Calculated properties

BeCrCm3S7 [P63] was studied in DFT (r2SCAN), where its 3d orbital population per Cr atom (occupied states) equals 4.7, its DOS-weighted average of E − E_VBM over occupied Cr 3d states equals -2.38 eV, its per-atom curium 6d orbital population (occupied states) equals 1.8, its per-atom curium 5f orbital population (occupied states) equals 7.1, its centroid of the occupied Cm 5f PDOS (VBM set to zero) equals -2.49 eV and its 3p orbital population per S atom (occupied states) equals 4.6.
Within r2SCAN+U+rVV10, Co4(C2O4)(PO4)2·2H2O [P21/c] is found to have a distance to the convex hull of 36 meV/atom and a ρ_calc of 3.57 g cm⁻³.